Computed values

Q: What does DFT-r2SCAN give for GeVZn (space group P4/nmm, tetragonal)?
A: The room-temperature resistivity is 38 μΩ cm.

Task: estimate the DFT-r2SCAN result for CW2 (space group P-31m, trigonal).
Answer: room-temperature resistivity 47 μΩ cm
In the lab, CW2 (L'3 type, hexagonal, P63/mmc) shows a resistivity of 80 μΩ cm.

Task: estimate the DFT-r2SCAN result for MoNb2Ti (space group F-43m, cubic).
Answer: room-temperature resistivity 31 μΩ cm

Task: estimate the DFT-PBEsol result for Al9SrY2 (space group R-3m, rhombohedral).
Answer: room-temperature resistivity 30 μΩ cm

Q: What does DFT-PBEsol give for TaHfWMo (space group P4mm)?
A: The room-temperature resistivity is 13 μΩ cm.

Q: What does DFT-PBEsol give for AuBa2Mg (space group P3m1, trigonal)?
A: The room-temperature resistivity is 92 μΩ cm.

Task: estimate the DFT-PBEsol result for Cu2Ge2Sr (space group I4/mmm, tetragonal).
Answer: room-temperature resistivity 11 μΩ cm

Q: What does DFT-r2SCAN give for NiRuZnZr (space group F-43m, cubic) (remark: doubtful: two programs disagree under PBEsol)?
A: The room-temperature resistivity is 20 μΩ cm.

Task: estimate the DFT-r2SCAN result for Pd3Sn (space group I4/mmm, tetragonal) (same cell size and shape as Ni3Sn).
Answer: room-temperature resistivity 2 μΩ cm

Task: estimate the DFT-PBEsol result for WRh2 (space group Cmcm).
Answer: room-temperature resistivity 22 μΩ cm

Task: estimate the DFT-PBEsol result for Ca2Pd3Sn2 (space group R3m, rhombohedral).
Answer: room-temperature resistivity 33 μΩ cm

Task: estimate the DFT-r2SCAN result for MoSi2Ti (space group Pmn2_1, orthorhombic) (remark: doubtful).
Answer: room-temperature resistivity 90 μΩ cm

Task: estimate the DFT-r2SCAN result for Ti3Si (space group I4/mmm) (on the lattice of Ti3Ge).
Answer: room-temperature resistivity 48 μΩ cm

Q: What does DFT-PBEsol give for CuGe2NiY (space group I-4m2, tetragonal)?
A: The room-temperature resistivity is 13 μΩ cm.

Q: What does DFT-PBEsol give for LuNSc2 (space group R-3m, rhombohedral)?
A: The room-temperature resistivity is 122 μΩ cm.

Q: What does DFT-r2SCAN give for Al3CuPt2Y3 (space group P-62m, hexagonal)?
A: The room-temperature resistivity is 26 μΩ cm.